[r2SCAN] MgF2 in P42/mnm, rutile-type structure, in tension along [110], other stresses relaxed: transverse strain (perpendicular to the load and to [001], at 1% tensile strain) = 0.0 %, transverse strain (perpendicular to the load and to [001], at 2.5% tensile strain) = 0.0 %, transverse strain (perpendicular to the load and to [001], at 5% tensile strain) = 0.0 %, transverse strain (perpendicular to the load and to [001], at 7.5% tensile strain) = 0.0 %
[r2SCAN] gallium nitride (GaN) in P6₃mc, no. 186, periodically ordered alloy containing 1 Al_Ga per 8 Ga lattice sites, wurtzite phase, neutral Ga₇AlN₈ cell with P3m1 symmetry, under uniaxial tensile stress in the [0001] direction: transverse strain (along [2-1-10], at 13.4% tensile strain) = -1.3 %, transverse strain (along [2-1-10], at 15% tensile strain) = -1.2 %, transverse strain (along [2-1-10], at 17.5% tensile strain) = -0.7 %
[r2SCAN] beryllium selenide (BeSe) in F-43m, no. 216, [110] tensile deformation with full transverse and shear relaxation: transverse strain (perpendicular to the load and to [001], at 30% tensile strain) = -0.3 %
[r2SCAN] hafnium silicide (HfSi₂) in Cmcm, no. 63, C49 structure, axes c < a < b, in tension along [010], other stresses relaxed: transverse strain (perpendicular to the load and to [100], at 1% tensile strain) = -0.2 %, transverse strain (perpendicular to the load and to [100], at 2.5% tensile strain) = -0.4 %, transverse strain (perpendicular to the load and to [100], at 5% tensile strain) = -0.8 %, transverse strain (perpendicular to the load and to [100], at 7.5% tensile strain) = -1.2 %, transverse strain (perpendicular to the load and to [100], at 10% tensile strain) = -1.7 %, transverse strain (perpendicular to the load and to [100], at 12.5% tensile strain) = -2.3 %